Computed values

* Co3OsIr2 [P-62m]: DFT (r2SCAN) net magnetic moment μ 0.00 μB/atom
* Zr6Cu17Al7 [Fm-3m]: DFT (r2SCAN) net magnetic moment μ 0.00 μB/atom
* Tl2WO6 [P321]: r²SCAN+rVV10 net magnetic moment μ 0.00 μB/atom
* Zr3Ge2AsSeS2 [Pmmn, No. 59]: DFT (r2SCAN) net magnetic moment μ 0.00 μB/atom
* CsNb2O5 [Pnma, No. 62]: DFT (r2SCAN) net magnetic moment μ 0.00 μB/atom
* CaSmPt2 [Amm2]: DFT (r2SCAN) (remark: 4f moments left out) net magnetic moment μ 0.00 μB/atom
* Ca5Lu2O8 [Immm]: DFT (r2SCAN) net magnetic moment μ 0.00 μB/atom
* TiTaW2C4 [P-3m1, No. 164]: DFT (r2SCAN) net magnetic moment μ 0.00 μB/atom
* Co3IrSb4S4 [R3, No. 146]: DFT (r2SCAN) net magnetic moment μ 0.00 μB/atom
* Y3Pd2 [P4/mbm, No. 127]: DFT (r2SCAN) net magnetic moment μ 0.00 μB/atom
* ScZr6Pb2C6 [R-3m, No. 166]: DFT (r2SCAN) net magnetic moment μ 0.00 μB/atom
* Ta5Se2 [I4/mmm]: r²SCAN+D4 net magnetic moment μ 0.00 μB/atom
* Zr2Ta2SnC3Sb [P3m1, No. 156]: DFT (r2SCAN) net magnetic moment μ 0.00 μB/atom
* RbSc12In11Ta4Se36 [P-6m2]: r²SCAN+rVV10 net magnetic moment μ 0.00 μB/atom
* GaAl3Te6 [P1, No. 1]: DFT (r2SCAN) net magnetic moment μ 0.00 μB/atom
* V2O5 [I-4, No. 82]: r²SCAN+rVV10 net magnetic moment μ 0.00 μB/atom
* AgInS2 [P-4m2]: r²SCAN+rVV10 net magnetic moment μ 0.00 μB/atom
* MgZr2N3 [P-3m1, No. 164]: DFT (r2SCAN) net magnetic moment μ 0.00 μB/atom
* IrPt7Si2 [Pmm2, No. 25]: DFT (r2SCAN) net magnetic moment μ 0.00 μB/atom
* YNbRu2 [Fm-3m, No. 225]: DFT (r2SCAN) net magnetic moment μ 0.00 μB/atom
* AgTcO4 [I41/amd]: DFT (r2SCAN) net magnetic moment μ 0.00 μB/atom
* Zr6Sn2C [P21/c, No. 14]: DFT (r2SCAN) net magnetic moment μ 0.00 μB/atom
* Mg11Hg4GeTe16 [Pmm2, No. 25]: HSEsol net magnetic moment μ 0.00 μB/atom
* BaSiAs2 [I-42d, No. 122]: hybrid DFT (HSE06) net magnetic moment μ 0.00 μB/atom